{"compound": "wurtzite ZnO", "system": "Cu atom occupying a Zn lattice site (Cu_Zn), charge 0, spin 1/2, about Cs symmetry, nucleus: Zn with 4 O at 1.97 to 1.98 Å, 3.22 Å from the atom with the most spin, mean of 2 alike", "method": "HSE06", "remark": "its structure isn't quite that of the measured centre; the isotropic part lacks core polarization", "isotropic part of the zinc-67 hyperfine coupling [MHz]": 0.63, "axial component (A∥ − A_iso)/2 of the ⁶⁷Zn hyperfine tensor [MHz]": 0.33}